First-principles data

[rev-vdW-DF2] CCHCHCCC adsorbed on the Al/Ir termination of IrAl(110): shortest bond from adsorbate C to surface Ir = 1.98 Å, shortest bond from adsorbate C to surface Al = 2.05 Å, longest C-C bond length within the adsorbate = 1.41 Å, C-H bond length within the adsorbate = 1.09 Å
[rev-vdW-DF2] Ir(MeCp)(cod) adsorbed on Ir(211) precovered with 7.7 O per nm², 1.82 nm² cell, cod: 1,5-cyclooctadiene (remark: an adsorbed state may be short-lived): shortest bond from adsorbate C to surface Ir = 2.25 Å, longest Ir-C bond length within the adsorbate = 2.40 Å, longest C-C bond length within the adsorbate = 1.54 Å
[rev-vdW-DF2] Si-terminated IrSi(011) slab (axes b < a < c) carrying adsorbed C2: shortest bond from adsorbate C to surface Ir = 1.96 Å, shortest bond from adsorbate C to surface Si = 1.84 Å, C-C bond length within the adsorbate = 1.28 Å